First-principles data

## Re2SSe3 (P-1), sheet, 2 layers
HSE06+D3 results
average nearest-neighbour interatomic distance: 2.403 Å
distance between the outermost atomic planes: 9.839 Å
mean interlayer distance: 6.404 Å

## PdZnF6(11-20) surface (R-3), 10.0 Å film
DFT-PBEsol results
calculated E_gap: 0.8 eV